Simulation summary

crystal & space group & functional & result \\
\hline
tetragonal Pt$_{2}$Cu$_{3}$Au & P4/mmm, tetragonal & r2SCAN & Pt–Cu nearest-neighbor distance 2.62 Å; Cu–Au nearest-neighbor distance 2.70 Å \\
orthorhombic Ba$_{5}$Ga$_{6}$ & Cmmm, orthorhombic & r2SCAN & shortest Ga–Ga distance 2.58 Å; Ba–Ga nearest-neighbor distance 3.49 Å \\
trigonal Y$_{3}$Bi$_{2}$Se & P$\bar{3}$m1, trigonal & r2SCAN+rVV10 & Y–Se nearest-neighbor distance 2.96 Å; Y–Bi nearest-neighbor distance 3.10 Å \\
monoclinic NaLiHgTe$_{2}$ & C2/m, monoclinic & r2SCAN+rVV10 & Li–Te nearest-neighbor distance 2.79 Å; Hg–Te nearest-neighbor distance 2.83 Å; Na–Te nearest-neighbor distance 3.20 Å \\